Calculated properties

| Compound | Symmetry | Method | Result |
|---|---|---|---|
| Cs3Rb(TeO3)2 | P-3m1 | r2SCAN+rVV10 shifted to the HSE06 gap | refractive index n (λ → ∞) 1.74; high-frequency dielectric constant ε∞ 3.04; refractive index at 589 nm 1.78; Δn (long-wavelength limit) 0.069; birefringence value (Δn) at λ = 589 nm 0.079; Abbe value 30 |
| C7H12N6 | P-1 | r2SCAN+rVV10 shifted to the HSE06 gap | refractive index n (λ → ∞) 1.84; high-frequency dielectric constant ε∞ 3.39; refractive index at 589 nm 1.91; Δn (long-wavelength limit) 0.493; birefringence value (Δn) at λ = 589 nm 0.595; Abbe value 15 |
| Y3Mg2CrS8 | R-3m | r2SCAN shifted to the HSE06 gap | refractive index n (λ → ∞) 2.32; high-frequency dielectric constant ε∞ 5.38; refractive index at 589 nm 2.48; Δn (long-wavelength limit) 0.017; birefringence value (Δn) at λ = 589 nm 0.027; threshold energy for direct absorption of 1 per micrometer 2.66 eV |
| BaCr(PO4)2 | C2/m | r2SCAN+U shifted to the HSE06 gap | refractive index n (λ → ∞) 1.99; high-frequency dielectric constant ε∞ 3.96; refractive index at 589 nm 1.99; Δn (long-wavelength limit) 0.433; birefringence value (Δn) at λ = 589 nm 0.323; threshold energy for direct absorption of 1 per micrometer 1.92 eV |